Compound; Symmetry; Functional; Result
gold arsenide (AuAs₂); C2/c; DFT-r2SCAN; "states at the Fermi level per eV per atom of its element (Au 5d) 0.20; states at the Fermi level per eV per atom of its element (As 4s) 0.074; states at the Fermi level per eV per atom of its element (As 4p) 0.35"
Zn2ScO2(PO4); C2/c; DFT-r2SCAN; "electron density of states mass 0.46 m_e; effective density of conduction states at 300 K 7.9e+18 per cm³; distance to the next conduction band 1.08 eV; hole mass 1.7 m_e; hole density of states mass 2.6 m_e; effective density of valence states at 300 K 1.1e+20 per cm³"